Calculated properties

* reaction Hf(CH3O)(MeCp)2(NH)* → Hf(CH3O)(MeCp)2N* + H* on Hf/N-terminated HfN(100): optB88-vdW//rev-vdW-DF2 (remark: this method puts whole depositions too far uphill) energy of reaction with all species adsorbed separately -0.30 eV
* monoclinic HfO2 [P21/c], N on O's site next to Ta on Hf's site, on the O site with 4 Hf neighbours at a mean 2.20 Å, net spin 1 μB at charge +1 and 0 μB at charge 0, in a metastable form at charge +1: DD-r²SCAN (remark: one charge is never the lowest (negative U)) ΔQ (+1/0) 3.25 amu^½ Å, maximum displacement of any atom between the q = +1 and q = 0 geometries 0.16 Å
* the reaction Ni(CH2CHCH2)2* → Ni(CH2CHCH2)(CH2CCH2)* + H* on Ni-terminated δ-Ni2Si(100) (axes b < a < c): optB88-vdW//rev-vdW-DF2 (remark: the same calculation in rev-vdW-DF2 missed its lab check) Ea from the adsorbed reactant 1.05 eV
* TiAl [P4/mmm], L10 structure, in uniaxial strain normal to (110), lateral lattice held: r2SCAN (remark: past the first instability in r2SCAN) volume strain εV in tension at ε = 30% 30.0 %, volume strain εV in tension at ε = 33% 33.0 %, volume strain εV in tension at ε = 36% 36.0 %, volume strain εV in tension at ε = 39% 39.0 %
* substitutional germanium (Ge_Hf) near the interface in an amorphous HfO2-on-SiO2 stack, both layers amorphous, 0.1 Å into the amorphous HfO2 from interface 2, at a site bonded to 7 O: HISS (remark: one site in one model; includes a wider rearrangement of the stack; not converged with the cell's size; the same calculation in HSE06 missed its lab check) thermodynamic transition level ε(0/-2) relative to the valence band maximum of amorphous HfO2 3.70 eV
* product adduct in the gas-phase ligand-exchange reaction of SiBr4 with Al(C2H5)3 to give SiBr3CH2CH3 and Al(C2H5)2Br, singlet: ωB97X-D3(BJ) Al–Br distance (bond formed in the reaction) 2.30 Å, aluminum-bromine bond order from Mayer analysis for the bond that the reaction forms 1.02
* metathesis reaction Al(CH3)2Cl + SiH(CH3)3 → AlH(CH3)2 + SiCl(CH3)3 in the gas phase: transition-state theory with Eckart tunneling on PBE0-D3(BJ)//ωB97X-D3(BJ) (remark: not checked against measurements) log₁₀ of the second-order rate constant (cm³ molecule⁻¹ s⁻¹) in the infinite-pressure limit at 100 °C -23.8, log₁₀ of the second-order rate constant (cm³ molecule⁻¹ s⁻¹) in the infinite-pressure limit at 200 °C -22.0, log₁₀ of the second-order rate constant (cm³ molecule⁻¹ s⁻¹) in the infinite-pressure limit at 300 °C -20.8, log₁₀ of the second-order rate constant (cm³ molecule⁻¹ s⁻¹) in the infinite-pressure limit at 400 °C -19.9
* CH3N(CH3)CH2CHNCH3 adsorbed on the Al-terminated NiAl(100) surface: rev-vdW-DF2 smallest bond length between N of the adsorbate and Al of the surface 1.98 Å, smallest bond length between C of the adsorbate and Al of the surface 2.09 Å, longest intra-adsorbate C-N bond length 1.51 Å, carbon–carbon bond length in the adsorbate 1.52 Å
* Ru impurity at the Sigma 3 (111) symmetric tilt boundary about [1-10] in bcc W, one solute atom per 0.70 nm²: r2SCAN (remark: this method missed its lab check) minimum segregation energy over all sites, relative to a substitutional site in bulk W (negative if bound) -1.54 eV
* Al substituting for Si at the coincidence interface of Si-terminated CoSi2(111) with β-Si3N4(0001), one solute atom per 0.49 nm², matched at 4:1 surface cells, rotated by 0°, Si3N4 strained by -1.2% and -1.2%: r2SCAN (remark: this method missed its lab check; an idealized interface, with no sites tried inside the Si3N4; depends on the coverage, as the cell is narrow; the fracture surfaces are metastable; holds only for this coverage, as the guest rebuilds the face; includes a transfer of charge that parted faces wouldn't have) Rice-Wang strengthening energy per solute atom (positive = strengthening, negative = embrittling), solute remaining on the Si3N4 surface -0.07 eV, shift in the work of separation per unit interface area due to segregation, for cleavage leaving the solute on Si3N4 -0.02 J m-2
* CuAu-type In0.5Ga0.5As, nearest-neighbor H(i)–Zn(Ga) pair, In and Ga in alternate (001) planes (the real alloy is mostly random), charge 0, Cs symmetry, atom: the defect's H, with 1 As as neighbours: r2SCAN highest local vibrational mode (LVM) frequency with only this atom allowed to move 2092 cm^-1, single-atom vibrational frequency along the axis of intermediate stiffness with all other atoms frozen 484 cm^-1, lowest principal Einstein frequency of the atom with the rest of the lattice held fixed 402 cm^-1
* reaction of In(CH3)3 with CH3CH2OH to form In(CH3CH2O)(CH3)2 and CH4 in the gas phase: PBE0-D3(BJ)//ωB97X-D3(BJ) enthalpy change of the reaction at 298 K -68.4 kJ mol⁻¹